Calculations on the Ge_{Si} defect in Al₆FeSi₂ (P6̄2m, hexagonal) (1 in every 6 substituted) with PBEsol yield a substitutional energy of -0.03 eV. Calculations on the Ge_{Pb} defect in Pb₃Th₅ (P6₃/mcm, hexagonal) (1 in every 12 substituted) with r²SCAN yield a substitutional energy of -0.47 eV. With r²SCAN+D3(BJ)-ATM, we obtain for I substituting for Te in Y2Se2Te (Immm) (1 in 7) a substitutional energy of 0.25 eV. Calculations on the Ta_{Nb} defect in NbPtRu₂ (P4/mmm, tetragonal) (1 in every 8 substituted) with HSE06 yield a substitutional energy of -0.27 eV.